Simulation summary

* Tl3VO4 [P41]: r²SCAN volume 20 Å³ per atom
* Nb5Rh3C [P63/mcm]: r²SCAN formation energy -0.4 eV per atom
* NaLu2PS2 [R-3m]: r2SCAN+rVV10 computed band gap 0.9 eV
* NaCuCd3S4 [R3m]: r2SCANh volume 22 Å³ per atom
* DySF [Pnma]: GGA-PBE volume 17 Å³ per atom
* cubic TbH3: GGA-PBE shear modulus 32 GPa, Young's modulus 87 GPa
* Er2CoGe2 [C2/m]: r²SCAN density 9.37 g/cm³, energy above competing phases 15 meV/atom, states at Fermi level 0.48 per eV per atom
* TlYZr3S8 [R-3m]: HSE computed band gap 1.5 eV
* Mn2Ni4GaGe [R-3m]: r²SCAN volume 12 Å³ per atom
* MnW2Cl8 [P2/m]: r2SCAN+U+rVV10 density 4.48 g/cm³, energy above competing phases 40 meV/atom
* FeBr2 [R-3m]: r2SCAN+rVV10 formation energy -0.7 eV per atom; vs experimental value: FeBr2 (hexagonal, P-3m1): formation enthalpy -248.9 kJ/mol, or -0.8599 eV/atom (298 K)
* CsSi [Cmcm]: r²SCAN magnetic moment 0.0 μB per atom
* Co2H [I41/amd]: r²SCAN formation energy 0.1 eV per atom
* PaHfRh2 [Fm-3m]: r²SCAN largest atomic moment 0.47 μB, magnetisation 0.13 T, size of the spin polarisation at Fermi level 41 %, lead of parallel spins over the best other order 10.3 meV per magnetic atom
* ZrCu2Zn3P4 [P2/m]: HSE computed band gap 0.0 eV
* Ba2BeBiN [P21/m]: r2SCAN+rVV10 shear modulus 8 GPa, Young's modulus 20 GPa
* CsCrO2 [Pnma]: r²SCAN largest atomic moment 2.34 μB, magnetisation 0.47 T, size of the spin polarisation at Fermi level 100 %, lead of parallel spins over the best other order 9 meV per magnetic atom
* K2PdBr4 [P4/mmm]: r2SCAN+rVV10 density 3.67 g/cm³, energy above competing phases -18 meV/atom, cohesive energy 3.07 eV/atom; vs experimental value: density 3.559 g/cm³
* Sr2Ag3Si5 [P-4m2]: GGA-PBE magnetic moment 0.0 μB per atom
* MnFe3 [P63/mmc], non-spin-polarized: GGA-PBE bulk modulus 292 GPa
* CrNiSi [Cmcm]: r²SCAN magnetic moment 0.0 μB per atom
* FeClF2 [P4/mmm]: r2SCAN+U spin polarisation of a current along its best direction 0.0 %, largest altermagnetic splitting 0.00 eV, mean altermagnetic splitting 0.000 eV
* UNi3Al2 [P6/mmm], non-spin-polarized: r²SCAN density 8.98 g/cm³, cohesive energy 4.72 eV/atom, states at Fermi level 1.453 per eV per atom
* quadruple perovskite CeCu3Cr4O12: HSE formation energy -1.9 eV per atom
* CaOs2Si2 [I4/mmm]: r²SCAN density 9.34 g/cm³, energy above competing phases -69 meV/atom, cohesive energy 6.09 eV/atom, states at Fermi level 0.41 per eV per atom
* TcNiP [Pnma]: r²SCAN computed band gap 0.0 eV
* LaTe [Pm-3m]: GGA-PBE largest atomic moment 0.25 μB, magnetisation 0.09 T, size of the spin polarisation at Fermi level 9 %, lead of parallel spins over the best other order 6 meV per magnetic atom
* Li2LaCuAs2 [C2/m]: GGA-PBE density 5.33 g/cm³, energy above competing phases 55 meV/atom, cohesive energy 3.64 eV/atom, states at Fermi level 0.04 per eV per atom
* KCoFeF7 [Imma]: r2SCAN+U density 3.12 g/cm³, energy above competing phases 61 meV/atom
* GdPd4 [I4/m]: r²SCAN (remark: the magnetic order is undecided) magnetic moment 1.4 μB per atom
* ilmenite-type LiNbO3 [R-3]: r2SCAN+rVV10 bulk modulus 95 GPa; vs experimental value: LiNbO3 (trigonal, R3c): bulk modulus 117.38 GPa (single crystal, 298 K, Hill average of single-crystal constants, adiabatic, ultrasonic pulse)
* LiAlGe2P4 [I-4]: HSE computed band gap 2.0 eV